First-principles data

[PBEsol] TiO2:Ga (rutile, 2 Ga_Ti + 1 V_O in 8 f.u.), (001) film, -2% biaxial misfit strain, most stable of the configurations tested, P1 phase, ideal rutile frame with a ≤ b (remark: not checked against measurements; functionals disagree on whether it's polar; the cell is polar, so this may be a frozen ferroelectric's response; undoped rutile TiO2 comes out much too soft; includes local shifts around the defects): ionic dipole moment per unit volume from formal charges = 13.6 μC/cm2
[transition-state theory on rev-vdW-DF2//r2SCAN+rVV10] clean cobalt (0001) surface, reaction Hf(NMe2)4 → C8H23HfN4* + H* (by C-H scission; Hf(NMe2)4 = tetrakis(dimethylamido)hafnium) at a full inhibitor layer of 3-hexyne (bound by hexyne → C6H9* + ½ H2; 3.4 per nm²), lateral cell area 1.47 nm², under 10 Pa of gas (remark: not checked against measurements; a higher saddle may lie on the way; with estimated vibrations): Arrhenius activation energy for reaction from the adsorbed state (250 °C) = 2.24 eV, log10 of the surface reaction rate constant relative to the adsorbed state, k in s⁻¹, T = 250 °C = -11.7, log10 of the reactive sticking coefficient at 250 °C = -25.6
[ωB97M-V//ωB97X-D3(BJ)] gaseous Hf(OMe), name: methoxohafnium (remark: not checked against measurements): adiabatic ionization potential = 6.11 eV
[r2SCAN] diffusion of the interstitial C in bulk Al3Sc (remark: this method missed its lab check): energy barrier for migration = 1.98 eV
[HSE06] amorphous InGaZnO4 (quenching rate = 270 K/ps) with one O atom replaced by N, O site originally coordinated by Ga (1.84 Å), two Zn (2.05 and 2.18 Å) and In (2.14 Å) (remark: a learned potential made the glass; not checked against measurements, and a related check on crystals missed; one site in one model): transition level (+/-) above E_v = 1.12 eV
[rev-vdW-DF2] elementary step Rh(CH2CHCH2)(CO)2* + H* → Rh(CO)2* + CH3CHCH2* on Al/Rh-terminated RhAl(110) (remark: this method puts whole depositions too far uphill): energy of reaction with all species adsorbed separately = -0.18 eV
[one-shot HSE06 on r2SCAN+rVV10 orbitals and geometries] substrate-free Hf0.5Zr0.5O2 film with a thickness of 5 cation layers, cut parallel to the (111) plane of the polar Pca21 crystal, polar axis c, Hf and Zr in alternate planes, with 1 × (O replaced by N on the positive face and O replaced by F on the negative face) per 45 Å² cell (remark: not checked against measurements): surface formation energy (mean of both faces, relative to the crystal and free HF and NH3 and H2O at 0 K) = 1.30 J/m^2, energy relative to the bulk monoclinic (P21/c) phase and free HF and NH3 and H2O at 0 K = 434.8 meV per cation, polymorph energy of the bulk from which the slab was cut, measured from the monoclinic (P21/c) bulk = 66.1 meV per cation, energy change from the bare film (per pair of charges put on the faces, taking up HF and NH3 and giving off H2O, negative if favorable) = 0.034 eV, ionization potential change ΔI compared with the bare slab (bulk valence band top to vacuum level, both faces averaged) = -0.28 eV
[optB88-vdW//rev-vdW-DF2] reaction Rh(Me-amd)(CO)2* + O* → Rh(CH3NC(CH3)NCH2)(CO)2* + OH* on Rh(111), Me-amd: N,N'-dimethylacetamidinate (remark: the same calculation in rev-vdW-DF2 missed its lab check): activation energy relative to the separately adsorbed reactants = 1.28 eV
[HISS] monoclinic HfO2 [P21/c], Se on O's site, on the O site with 3 Hf neighbours at a mean 2.08 Å, net spin 1 μB at charge +1 and 0 μB at charge 0 (remark: it has rearranged away from the named sites; one charge is never the lowest (negative U); the host also self-traps holes; such values missed their lab check): vertical transition energy for radiative hole capture, initial charge state 0 = 1.37 eV, vertical hole photoionization energy of the defect in charge state +1 = 3.83 eV
[LAK on r2SCAN geometries] amorphous In-Ga-Zn-O (In:Ga:Zn = 1:4:1), O atom (bonded to 2 Ga and 1 Zn; 3.18 Å from the defect) at an O vacancy (charge 0; the missing O was bonded to 3 Ga; nearest metals Ga at 1.6 Å, Ga at 1.7 Å, Ga at 2.4 Å, Ga at 2.8 Å and Ga at 3.2 Å) (remark: such values missed their lab check; a learned potential made the glass): ¹⁷O C_Q = 4.47 MHz
[r2SCAN] amorphous In-Ga-Zn-O (In:Ga:Zn = 1:3:6), O atom (bonded to 1 Ga and 3 Zn; 3.02 Å from the defect) at interstitial H (charge -1; as H on metal; nearest metals Zn at 1.6 Å, Zn at 1.6 Å, In at 2.7 Å, Zn at 3.1 Å and Zn at 3.2 Å) (remark: such values missed their lab check; a learned potential made the glass; usually not the lowest form at this charge; includes a lasting rearrangement of the glass): ¹⁷O C_Q = 3.30 MHz, electric field gradient asymmetry parameter = 0.64
[DD-PBE0 on r2SCAN geometries] added Na atom in a-TiO2, charge q = +1, average of all cells (remark: not checked against measurements; a learned potential made the glass): overall barrier to travel 10 Å from the most stable position = 2.45 eV
[ωB97M-V with measured sublimation enthalpies] reaction Mo(PhEt)2(g) + 22 CH3CH(CH3)OH(g) → Mo(s) + 22 CH3C(CH3)O(g) + 16 CH4(g), PhEt: ethylbenzene (remark: this method missed its lab check): ΔH_298K for the reaction = -2.16 eV
[LAK on r2SCAN geometries] bismuth-doped SiGe (F-43m) with a dopant concentration of 2.2×10²⁰ atoms/cm³ (0.926% of the germanium replaced), ordered alloy, periodically repeated neutral dopants, lattice constants fixed at the undoped r2SCAN values, no SOC (remark: not checked against measurements): Fermi energy above the conduction band edge for jellium doping of the pure host to the same electron density = 0.103 eV
[PBE0-D3(BJ)//ωB97X-D3(BJ)] the gas-phase dissociation MoOBr → MoBr + O (remark: not checked against measurements): bond dissociation energy (BDE) at 0 K = 5.90 eV
[LAK on r2SCAN geometries] In-Ga-O in the amorphous phase (In:Ga at. ratio 1:2), Ga atom (bonded to 4 O; 3.26 Å from the defect) at an O vacancy holding one H (charge -1; as H on metal; the missing O was bonded to 4 In; nearest metals In at 2.0 Å, In at 2.1 Å, In at 2.2 Å, In at 2.8 Å and Ga at 3.3 Å) (remark: such values missed their lab check; a learned potential made the glass; metals trap two of the electrons, and in HSE06 such forms are almost never as stable as charge +1): ⁷¹Ga quadrupolar coupling constant C_Q = 7.5 MHz
[r2SCAN-D4//ωB97X-D3(BJ)] the reactant complex of the gas-phase reaction Al(CH3)3 + cyclo[OSiH2OSiH2OSiH2] → Al(OSiH2OSiH2OSiH2CH3)(CH3)2, singlet; second reactant: a molecular model of a siloxane ring of three Si; surface modeled: silica (remark: not checked against measurements): ΔH(298 K) relative to separated reactants = -57.8 kJ mol⁻¹
[harmonic transition-state theory on RPBE//rev-vdW-DF2] the reaction CH3CH2OH* + F* → CH3CH2O* + HF* on Ir(111) precovered with 11.6 F per nm², 1.03 nm² cell (remark: only an estimate, as no saddle converged; may be too fast, as any rise to the separated fragments isn't counted): base-10 logarithm of the per-site forward rate constant in s⁻¹ at 200 °C and unit coverages = 11.1, base-10 logarithm of the per-site forward rate constant in s⁻¹ at 300 °C and unit coverages = 11.5, base-10 logarithm of the per-site forward rate constant in s⁻¹ at 400 °C and unit coverages = 11.8
[PBE0-D3(BJ)//ωB97X-D3(BJ)] the gas-phase dissociative ionization e⁻ + WF2(OH) → WF(OH) + F⁺ + 2 e⁻ (remark: not checked against measurements; a ground state's spin is unsure): thermodynamic threshold energy at 0 K = 22.91 eV
[PBE0-D3(BJ)//ωB97X-D3(BJ)] gaseous InH3(NMe3), name: trihydrido(trimethylamine)indium (remark: not checked against measurements; the ion is at best metastable; a dipole-bound anion wouldn't show in this basis): adiabatic electron affinity for forming the anion as weakly bound fragments = -0.14 eV
[r2SCAN] O-vacancy defect near the interface between Al2O3 and GaN(0001), GaN(000-1)/a-Al2O3, N face, interface 2, 1.1 Å into a-Al2O3, site coordinated by 3 Al (remark: one site in one model; the defect moves or rebonds away from this site; the same calculation in HSE06 missed its lab check): U_eff = E(q+1) + E(q−1) − 2E(q) at q = 0 = 2.31 eV
[transition-state theory on HSE06-D3(BJ)//r2SCAN+rVV10] amorphous Al2O3 with 7.2 OH/nm², reaction MoCl5 → MoCl4* + Cl* at a full inhibitor layer of benzotriazole (bound by benzotriazole + OH* → C6H4N3* + H2O; 3.6 per nm²), lateral cell area 1.11 nm², under 10 Pa of gas (remark: not checked against measurements; a structure isn't fully relaxed; from a constrained structure, not a true saddle; one patch of a glass that a learned potential made; the slab has a lower form; the top may be a constrained point on the way into the layer; with estimated vibrations): log10 of the surface reaction rate constant relative to the adsorbed state, k in s⁻¹, T = 400 °C = -17.0
[transition-state theory on optB88-vdW//r2SCAN+rVV10] clean platinum (111) surface, reaction RuCp2 → C10H9Ru* + H* (by C-H scission; RuCp2 = bis(cyclopentadienyl)ruthenium), lateral cell area 1.07 nm², under 10 Pa of gas (remark: r2SCAN+rVV10 missed its lab check on sticking probabilities; a higher saddle may lie on the way; assumes that the H is carried off; crowded by its periodic images; its electronic state is in doubt; the adsorbed molecule has a nearly broken bond; with estimated vibrations): log10 of the site-normalised net rate (s⁻¹) at 150 °C, parallel reactions not considered = 2.1, log10 of the site-normalised net rate (s⁻¹) at 250 °C, parallel reactions not considered = 4.0, log10 of the site-normalised net rate (s⁻¹) at 350 °C, parallel reactions not considered = 4.1, log10 of the site-normalised net rate (s⁻¹) at 450 °C, parallel reactions not considered = 4.1
[HSE06] wurtzite AlN co-doped with Mg (16.7% of cation sites) and Ta (8.33% of cation sites), zero external stress, random alloy modelled by one Al36Mg8Ta4N48 SQS (remark: the same calculation in r2SCAN+rVV10 missed its lab check): basal-plane high-frequency permittivity ε_∞,11, 3 ∥ c = 4.43, ε_zz^∞ (z ∥ c) = 4.66
[DD-r2SCAN] cubic diamond (carbon), substitutional copper impurity, M_tot = 2 μ_B at q = -1, M_tot = 1 μ_B at q = -2 (remark: such values missed their lab check): E_rel (q = -1, from the q = -2 geometry) = 0.16 eV, S (q = -1, from the q = -2 geometry) = 3.2, effective phonon frequency ħΩ for charge state -1 in the -1/-2 configuration coordinate diagram = 48 meV, E_rel (q = -2, from the q = -1 geometry) = 0.16 eV, S (q = -2, from the q = -1 geometry) = 3.2, effective phonon frequency ħΩ for charge state -2 in the -1/-2 configuration coordinate diagram = 50 meV
[r2SCAN+rVV10//rev-vdW-DF2] adsorbed CH2NH on Cu(111) (remark: the same calculation in rev-vdW-DF2 missed its lab check): chemisorption or physisorption energy (negative if bound) = -0.92 eV, formation energy relative to CH4(g), NH3(g) and H2(g) = 1.76 eV
[r2SCAN] amorphous HfO2 sandwiched between TiN(001) electrodes with 5.2 additional O atoms/nm², Ti atom (bonded to 2 O at 1.74 to 1.86 Å and 2 N at 1.96 to 2.00 Å; 1.6 Å from the defect's centre; 1.0 Å outside the electrode's outer plane) at a Ti vacancy (in the electrode's outer plane) in a stack (remark: one small model of the interface; the stack has a lower, rebuilt form; atoms move off their sites): ground-state QTAIM charge of Ti = 2.19 e
[HSE06] hexagonal La2O3 [P-3m1], Al on La's site, charge +1, spin 1/2, about Cs symmetry, nucleus: O with 4 La at 2.38 to 2.44 Å, 2.96 Å from the atom with the most spin, mean of 2 alike: smallest-magnitude principal value of the ¹⁷O hyperfine tensor = 1.17 MHz, ¹⁷O principal hyperfine coupling constant (middle by magnitude) = 1.28 MHz, ¹⁷O A-tensor eigenvalue of largest magnitude = -8.79 MHz, core-polarization contribution to the ¹⁷O isotropic hyperfine coupling constant = 2.66 MHz
[r2SCAN+rVV10] amorphous Si2N2O surface with 1.7 NH2/nm², 3.4 OH/nm² and 3.4 NH/nm², etch step (*NH)2(*O)SiF + HF(g) + HF(g) → (*NH)(*O)SiF2 + *NH2 + HF(g) (HF breaking the Si-N back bond, with a second HF as the proton's relay), Si–F = 1.59 Å, Si–O = 1.64 Å and Si–N = 1.69/1.71 Å at the reacting Si before scission of its 1.71 Å bond, 1.18 nm² supercell (remark: one patch of a glass that a learned potential made; one site of one small amorphous model; the saddle covers only a later part of the step; the saddle covers only part of the step; the surface is metastable, as it has a lower form; so low a frequency is only rough): TS imag. freq. (lower limit) = 152 cm-1
[r2SCAN+rVV10] methylated amorphous SiO2 as a model for SiOCH, with 2.8 Si–CH3 nm⁻² and 1.4 OH nm⁻², RuO4 adsorbed on a full inhibitor layer of butyltrihydroxysilane (bound by Si(nBu)(OH)3 → SiC4H11O3* + H*; 2.8 per nm²), 1.45 nm² of surface per supercell (remark: not checked against measurements; one patch of a glass that a learned potential made; the slab may have a lower form): molecular adsorption energy (negative if bound) = -0.52 eV
[transition-state theory with Eckart tunneling on PBE0-D3(BJ)//ωB97X-D3(BJ)] gas-phase reaction Zn(CH3)2 + HCl → Zn(CH3)Cl + CH4 (remark: the same calculation in ωB97M-V missed its lab check on rates): base-10 logarithm of the limiting high-pressure rate constant k_∞ in cm³ molecule⁻¹ s⁻¹ at 100 °C = -15.1, base-10 logarithm of the limiting high-pressure rate constant k_∞ in cm³ molecule⁻¹ s⁻¹ at 200 °C = -14.5, base-10 logarithm of the limiting high-pressure rate constant k_∞ in cm³ molecule⁻¹ s⁻¹ at 300 °C = -14.1, base-10 logarithm of the limiting high-pressure rate constant k_∞ in cm³ molecule⁻¹ s⁻¹ at 400 °C = -13.8
[CCSD(T)//ωB97X-D3(BJ)] the gas-phase dissociative electron attachment e⁻ + RhBr → Rh⁻ + Br (remark: not checked against measurements; includes a large, rough spin-orbit shift; an atom's spin-orbit lowering may be too small): thermodynamic threshold energy at 0 K = 1.89 eV